First-principles data

compound & space group & theory & ΔEf [eV atom⁻¹] \\
\hline
Nd2Co2SiC & Immm & r²SCAN & -0.44 \\
Cu3Mo2O8(OH)2 & P-1 & r2SCAN+U & -1.40 \\
Bi6WO12 & R-3 & r²SCAN & -1.54 \\
Mg3FeAl9Si5 & P-62m & r²SCAN & -0.07 \\